First-principles data

Task: estimate the DFT-r2SCAN result for NbZr$_{3}$O$_{8}$ (I$\bar{4}$2m).
Answer: net spin moment 0.0 μB per atom

Task: estimate the HSEsol result for CuLuCaS$_{3}$ (P2$_{1}$/m).
Answer: formation enthalpy -1.8 eV atom⁻¹

Task: estimate the r2SCAN+U result for BeCoO2 (P41212).
Answer: net spin moment 0.0 μB per atom

Q: What does DFT-r2SCAN give for RuNdSi (P4/nmm)?
A: The theoretical density is 7.34 g/cm³, the E$_{compound}$ − E$_{competing}$ phases is -32 meV/atom and the density of states at the Fermi level is 0.69 per eV per atom.

Q: What does r2SCAN+D4 give for MoTeS (I$\bar{4}$m2)?
A: The formation enthalpy is -0.6 eV atom⁻¹.

Task: estimate the DFT-r2SCAN result for VLi$_{2}$As$_{2}$ (P$\bar{3}$m1).
Answer: theoretical density 4.31 g/cm³, E$_{compound}$ − E$_{competing}$ phases 155 meV/atom, cohesive energy per atom 3.28 eV atom⁻¹ and density of states at the Fermi level 0.53 per eV per atom

Q: What does r2SCAN+rVV10 give for HgNa$_{4}$As$_{2}$ (R$\bar{3}$m)?
A: The atomic volume is 28 A^3/atom.

Task: estimate the PBEsol against the same mixture result for Be$_{3}$Li$_{2}$KP$_{3}$ (P6$_{3}$/mmc) (compare: mixture).
Answer: PBEsol energy relative to the mixture of competing phases 42 meV/atom

Q: What does r2SCANh give for NbGaRa$_{2}$O$_{6}$ (Fm$\bar{3}$m)?
A: The net spin moment is 0.0 μB per atom.

Q: What does DFT-r2SCAN give for YB3O6 (Ibam)?
A: The G-modulus is 65 GPa and the E-modulus is 171 GPa.

Q: What does DFT-r2SCAN give for In$_{2}$HgS$_{4}$ thiospinel?
A: The bulk modulus B is 72 GPa.

Task: estimate the r2SCAN+U result for Cs3NiO2(O2)2 (P-1).
Answer: theoretical density 4.04 g/cm³ and E$_{compound}$ − E$_{competing}$ phases 17 meV/atom

Q: What does DFT-r2SCAN give for Pb$_{4}$PdCs$_{4}$ (P4$_{2}$/n)?
A: The formation enthalpy is -0.4 eV atom⁻¹.

Task: estimate the DFT-r2SCAN result for Ni$_{2}$YP$_{2}$ (I4/mmm).
Answer: G-modulus 92 GPa and E-modulus 230 GPa

Task: estimate the DFT-PBE result for CoV (P4/mmm).
Answer: theoretical density 7.79 g/cm³, E$_{compound}$ − E$_{competing}$ phases 50 meV/atom, cohesive energy per atom 5.35 eV atom⁻¹ and density of states at the Fermi level 1.09 per eV per atom

Q: What does DFT-r2SCAN give for HfSc$_{2}$CdO$_{6}$ (R3)?
A: The computed smallest direct band-gap energy E$_{g}$,dir is 4.31 eV.